ZrB2 [P6/mmm], dissolved Ca, rich limits set by the pure elements or spontaneous vacancies, ignoring other compounds by PBEsol on r2SCAN geometries (remark: the same calculation in r2SCAN missed its lab check; may not be converged with the cell's size; this route is in doubt) -> equilibrium E$_{a}$ for Zr-vacancy-assisted diffusion from the ground-state site, Zr-rich 11.81 eV, activation energy for Zr-vacancy-mediated diffusion at equilibrium under B-rich conditions, referenced to the most stable site 8.56 eV
ZrC [Fm-3m], silicon impurity atoms dissolved, chemical-potential range limited by precipitation of the pure elements or by vacancies forming spontaneously, without other compounds as competing phases by optB86b-vdW on r2SCAN geometries (remark: the same calculation in r2SCAN missed its lab check; this route is in doubt) -> equilibrium E$_{a}$ for Zr-vacancy-assisted diffusion from the ground-state site, Zr-rich 12.98 eV, activation energy for Zr-vacancy-mediated diffusion at equilibrium under C-rich conditions, referenced to the most stable site 9.42 eV
ZrSi2 [Cmcm], dissolved Hf, rich limits set by the pure elements or spontaneous vacancies, ignoring other compounds by optB86b-vdW on r2SCAN geometries (remark: the same calculation in r2SCAN missed its lab check) -> equilibrium E$_{a}$ for Zr-vacancy-assisted diffusion from the ground-state site, Zr-rich 8.73 eV, activation energy for Zr-vacancy-mediated diffusion at equilibrium under Si-rich conditions, referenced to the most stable site 6.66 eV
ZrN [Fm-3m], calcium impurity atoms dissolved, chemical-potential range limited by precipitation of the pure elements or by vacancies forming spontaneously, without other compounds as competing phases by optB86b-vdW on r2SCAN geometries (remark: the same calculation in r2SCAN missed its lab check) -> equilibrium E$_{a}$ for Zr-vacancy-assisted diffusion from the ground-state site, Zr-rich 7.31 eV, activation energy for Zr-vacancy-mediated diffusion at equilibrium under N-rich conditions, referenced to the most stable site 4.49 eV